According to PBEsol, LaNdIn2O2 [Imma] has an E_f of -2.1 eV atom⁻¹.
At the LDA level, Mg2RhIn3 [R-3m, No. 166] shows an E_f of -0.2 eV atom⁻¹.
At the BEEF-vdW level, PtAlO2 [R-3m, No. 166] shows an E_f of -2.0 eV atom⁻¹.
At the PET-OMat-S (machine-learned potential) level, TbY2Si6 [R-3m, No. 166] (remark: not the ground state) shows an E_f of -0.5 eV atom⁻¹.
According to PBEsol, CaRuRhP2 [I-4m2, No. 119] has an E_f of -1.0 eV atom⁻¹.
At the LDA level, AuPd2Sn [P4/mmm, No. 123] shows an E_f of -0.4 eV atom⁻¹.
According to r2SCAN, In2AlAsSb2 [P3m1, No. 156] has an E_f of -0.3 eV atom⁻¹.
According to PBEsol, CaY2Te3 [P-3m1, No. 164] has an E_f of -1.5 eV atom⁻¹.
According to HSE06, BaSr3Ca4Sn4 [Pm] has an E_f of -0.7 eV atom⁻¹.
According to PET-OMAD-S+D3(BJ) (machine-learned potential), ZrSSe [P3m1] has an E_f of -1.5 eV atom⁻¹.
At the HSE06 level, TaRuNiAl [F-43m, No. 216] shows an E_f of -0.6 eV atom⁻¹.
According to PET-MAD-S 1.6 (machine-learned potential), Ba10CaLa [I4/mmm] has an E_f of 0.1 eV atom⁻¹.
According to r2SCAN, BaCa2PAs [P4mm, No. 99] has an E_f of -1.2 eV atom⁻¹.
At the WC level, CsRbLi2Br2Cl2 [Amm2] (remark: doubtful: it includes the strain energy of another functional's geometry) shows an E_f of -1.8 eV atom⁻¹.
At the LDA level, LaMg2Zn2 [I4/mmm, No. 139] (remark: doubtful: it includes the strain energy of another functional's geometry) shows an E_f of -0.2 eV atom⁻¹.
According to PET-OMat-S+D3(BJ) (machine-learned potential), BeCd4Se5 [I-4, No. 82] has an E_f of -0.6 eV atom⁻¹.